- cubic FeNi2Se4 (Fd-3m), lattice fixed to that of FeNi2S4: GGA-PBEsol DOS near EF (about ±0.4 eV) 0.422 states/eV per atom
- rhombohedral Ga2Al2BP5 (R3m): GFN1-xTB (tight binding) GH 38.70 GPa, polycrystalline Young's modulus (Hill) 100.1 GPa, elastic constant C11 130.7 GPa, elastic constant C12 61.59 GPa, elastic constant C13 44.34 GPa, elastic constant C33 165.1 GPa
- orthorhombic CuVPCl (Fmm2): DFT-LDA (remark: not the ground state; doubtful: it includes the strain energy of another functional's geometry) enthalpy of formation -0.25 eV per atom
- Ta2Co (I4/mcm), -1% biaxial strain in the (001) plane: SevenNet-l3i5 (machine-learned potential) elastic strain energy 2.697 meV per atom, average of the two in-plane principal stresses (tension taken as positive) -2.780 GPa